According to r2SCAN on r2SCAN+rVV10 geometries, an F atom (bonded to Mo; one of 2 alike) of intact adsorbed MoF6 on hydroxylated m-HfO2(-111) surface with terminal OH, bridging OH and H2O coverages of 2.3, 2.3 and 2.3 nm⁻² (surface coverage 0.76 nm⁻²) (remark: a bond of the surface opens; less sure, as electrons probably drifted into a level that the hole pulls down) has a Bader atomic charge q(F) in the core-hole final state, hole charge counted of 0.05 e and a screening electrons gained by the adsorbate with the core hole (Bader count, which overstates charge transfer) of 0.40. At the r2SCAN on r2SCAN+rVV10 geometries level, an F atom (bonded to Sn, and to Cu of the surface; one of 3 alike) of intact adsorbed SnF4 on pristine copper (111) substrate (surface coverage 1.14 nm⁻²) (remark: partly dissociated, with a bond stretched by over 18%) shows a Bader effective charge of fluorine in the ground state of -0.75 e, a Bader atomic charge q(F) in the core-hole final state, hole charge counted of -0.06 e, a screening electrons gained by the adsorbate with the core hole (Bader count, which overstates charge transfer) of 0.35 and a CLS_max − CLS_min for F 1s over like atoms (initial state) of 0.37 eV. At the r2SCAN on r2SCAN+rVV10 geometries level, an F atom (in F3S; bonded to S; F-S 1.60 Å) of reacted SF4 (split into F3S (on O) and F (on Al)) on bare α-Al2O3(0001) (coverage 0.73 per nm²) (remark: other products may be lower) shows a Bader effective charge of fluorine in the ground state of -0.65 e, a Bader atomic charge q(F) in the core-hole final state, hole charge counted of 0.06 e and a screening electrons gained by the adsorbate with the core hole (Bader count, which overstates charge transfer) of 0.31. According to r2SCAN on r2SCAN+rVV10 geometries, an F atom (bonded to W; one of 6 alike) of intact adsorbed WF6 on amorphous Si3N4 with surface densities of 4.3 F per nm² and 4.3 NH per nm² (surface coverage 0.86 nm⁻²) (remark: one small patch, and a learned potential made the glass; the surface is metastable, as it has a lower form; at best metastable, as a reacted form is lower) has a Bader effective charge of fluorine in the ground state of -0.56 e and a CLS_max − CLS_min for F 1s over like atoms (initial state) of 0.22 eV.